Simulation summary

Calculations on ordered Cd0.2Hg0.4Zn0.4S in R3m (under 4 GPa) with HSE06 yield a relative volume variation of -5.472 %.
Calculations on Sr2MnN2O8 in C2/m with HSE06 yield a cell volume per atom of 13.4 Å3/atom.
With revTPSS, we obtain for FeBiTe in P2_1/c (in the unit cell of FeSbTe) a directionally averaged hole effective mass (harmonic mean) of 0.443 mₑ.
Calculations on La3Ru2Sn3 in C2/m with r2SCAN yield a cell volume per atom of 26.1 Å3/atom.